| Crystal | Space group | System | Theory | Remark | Result |
|---|---|---|---|---|---|
| MgAg5Al4 | P4/mmm | cell parameters taken from MgPd5Al4 | DFT (PBEsol) | - | density of states within about 0.2 eV of the Fermi energy 0.238 states/eV per atom; second-order elastic constant C11 164.3 GPa; second-order elastic constant C12 174.7 GPa; second-order elastic constant C13 179.5 GPa; second-order elastic constant C33 156.0 GPa; second-order elastic constant C44 85.27 GPa |
| Mo2O2ICl7 | P1 | - | M06-SX | - | calculated energy gap 1.5 eV |
| TiCr2TaC2 | P6_3/mmc | - | DFT (r2SCAN) | - | density of states within about 0.4 eV of the Fermi energy 0.772 states/eV per atom |
| LaAgSbF | P4/nmm | uniaxial strain ∥ [001]: -3%, transverse dimensions constant | HSEsol | doubtful: the gap is so narrow that the bands may be crossed or inverted | calculated minimum direct energy gap 0.126 eV |
| Fe8Ag | I4/mmm | - | PET-OMat-S (machine-learned potential) | - | VRH shear modulus G 52.83 GPa; polycrystalline Young's modulus (Hill) 140.7 GPa; second-order elastic constant C11 174.6 GPa; second-order elastic constant C12 128.7 GPa; second-order elastic constant C13 118.2 GPa; second-order elastic constant C33 175.3 GPa |
| PdO2F5 | P1 | - | r²SCAN+D3(BJ) | - | volume per atom 12 Å³ per atom |
| Mg2SnBeSe4 | C2/m | - | DFT (r2SCAN) | - | calculated energy gap 0.5 eV |
| GdNb2Al4 | I4/mmm | - | PET-OMat-S (machine-learned potential) | - | compression modulus 99 GPa |
| Pt2Co5Ni3 | P3m1 | at 5 GPa | BEEF-vdW | - | magnetic moment per atom 1.1 μ_B/atom |
| L1₁-ordered PtCu | - | ε_biax = +1.6% in the (10-10) plane | DFT (PBEsol) | - | volume per atom 14 Å³ per atom |
| WIrCo2 | Cmcm | ε_biax = +1.6% in the (010) plane | DFT (PBEsol) | - | maximum distance from W to its first-shell neighbors 2.688 Å; out-of-plane strain normal to (010) -1.124 % |
| Li2MnAlO4 | Pmn2_1 | - | DFT (PBEsol) | - | density of states within about 0.4 eV of the Fermi energy 0.194 states/eV per atom; spin polarisation in the vicinity of the Fermi level 100 %; maximum spin magnetic moment on a single atom 3.480 Bohr magnetons |
| MgAl2SiO6 | R-3 | - | DFT (PBEsol) | without LO-TO splitting | highest optical phonon frequency at Γ 788 cm^-1 |
| ordered Ba0.5Ca0.5Se0.5Te0.5 | R3m | - | DFT (PBEsol) | - | E_form -1.8 eV/atom |
| FeZn6 | Fm-3m | - | MACE-MPA-0 (machine-learned potential) | without LO-TO splitting | highest optical phonon frequency at Γ 239 cm^-1 |
| Zr2SSe3 | Cm | - | HSE06+D3(BJ) | - | calculated energy gap 0.0 eV |
| Cu2ZnGeTe4 | Ama2 | +1.5% uniaxial strain along [010] | SG4 | - | volume per atom 27 Å³ per atom |
| Pd2In3 | P-3m1 | ε_biax = -2% in the (10-10) plane | DFT (PBEsol) | doubtful | strain energy 9.558 meV per atom |
| CaAg2Si2 | I4/mmm | - | DFT (r2SCAN) | - | unit cell dimension a 4.250 Å; lattice constant c 10.54 Å; crystallographic density D_x 5.441 g/cm³; mean NN distance 2.594 Å; shortest bond length from Ag to its first coordination sphere 2.599 Å; maximum distance from Ag to its first-shell neighbors 2.599 Å |
| Mo7Al | Fm-3m | - | EAM (force field) | without LO-TO splitting | highest optical phonon frequency at Γ 242 cm^-1 |
| W2IrRh3Al2 | Fmm2 | - | DFT (PBEsol) | - | calculated energy gap 0.0 eV |
| PdNi3Ge2 | P4mm | - | DFT-LDA | - | E_form -0.4 eV/atom |
| CsCdCO3F | P-6m2 | - | SevenNet-0+D3(BJ) (machine-learned potential) | - | volume per atom 16 Å³ per atom |
| AcCd2BiO6 | R3 | ε_biax = -1.2% in the (0001) plane | mBJ | - | hole eff. mass (directional harmonic avg.) 2.931 m₀ |
| AuIn8 | I4/mmm | - | DFT (r2SCAN) | - | calculated energy gap 0.0 eV |
| Pd5AuCd2 | I4/mmm | - | DFT-LDA | doubtful: it includes the strain energy of another functional's geometry | E_form -0.2 eV/atom |
| ZnCdMnNbO6 | P1 | ferromagnetic (001) planes stacked antiferromagnetically | hybrid DFT (HSE06) | - | calculated energy gap 3.1 eV |
| ordered Cd0.2Hg0.4Zn0.4S | R3m | at 4 GPa | DFT (PBEsol) | - | conduction-band effective mass 0.07 m₀ |
| ordered Cs2Mg0.5Cd0.5Sn | C2/m | - | hybrid DFT (HSE06) | - | calculated minimum direct energy gap 0.693 eV |
| C12H4F4Cl2O2 | P-1 | at 2 GPa | HSE06+D3(BJ) | - | calculated minimum direct energy gap 2.317 eV |
| Na2AgF3 | P-3m1 | - | DFT (r2SCAN) | - | conduction-band effective mass 0.77 m₀ |
| ZnAuAlTe4 | I-4 | - | DFT (PBEsol) | - | density of states within about 0.2 eV of the Fermi energy 0.726 states/eV per atom |